First-principles data

MoSi2-type Au2Al, substitutional zinc impurity at the aluminum site (Zn_Al), 1/16 substitution; r2SCAN+SOC; DOS within ~0.4 eV of E_F: 0.248 states/eV per atom
Mg2Pd4In3 [P-3m1], neutral magnesium on the palladium site (Mg_Pd) (8-fold site), 36-atom supercell; GGA-PBEsol; DOS within ~0.4 eV of E_F: 0.338 states/eV per atom
Ti3Ta3V2C4 [P3m1], Mo substituting for Ta (site 2 of 3), 1 in 12; optPBE-vdW; DOS within ~0.4 eV of E_F: 0.727 states/eV per atom; spin polarization around the Fermi energy: 14.02 %; net spin magnetisation per cell: 12.26 μB; maximum local spin moment: 1.408 μB
Ba2CuWO6 [I4/mmm], substitutional chlorine impurity at the oxygen site (Cl_O) (5-fold site), 1/24 substitution; GGA-PBEsol; DOS within ~0.4 eV of E_F: 0.155 states/eV per atom; spin polarization around the Fermi energy: -65.87 %; net spin magnetisation per cell: 2.992 μB; maximum local spin moment: 0.522 μB
CaRu6P4 [P-6m2], substitutional selenium impurity at the phosphorus site (Se_P) (9-fold site), 1/12 substitution; r2SCAN+rVV10; DOS within ~0.4 eV of E_F: 0.495 states/eV per atom
CaMgLa2 [P4/mmm], substitutional tantalum impurity at the calcium site (Ta_Ca), 1/8 substitution; r²SCAN; DOS within ~0.4 eV of E_F: 1.181 states/eV per atom
Ba3Rh4Sn4 [I-42m], substitutional gallium impurity at the tin site (Ga_Sn), 1/12 substitution; r2SCAN+D3(BJ); DOS within ~0.4 eV of E_F: 0.543 states/eV per atom
Mg2PtPd [Cmmm], substitutional gold impurity at the platinum site (Au_Pt), 1/8 substitution; HSE; DOS within ~0.4 eV of E_F: 0.214 states/eV per atom
PtZn3 [C2/m]; GGA-PBEsol; DOS within ~0.4 eV of E_F: 0.287 states/eV per atom
Y8SiTe3Se3 [R-3m]; HSE; DOS within ~0.4 eV of E_F: 0.368 states/eV per atom
Zr10Ga3Bi3 [P-62m], neutral Bi-on-Zr antisite (next to 3 Bi, 2 Ga and 10 Zr), 32-atom cell; GGA-PBEsol; DOS within ~0.4 eV of E_F: 0.693 states/eV per atom
Sc8C3Se4O [R-3m]; GGA-PBEsol; DOS within ~0.4 eV of E_F: 0.280 states/eV per atom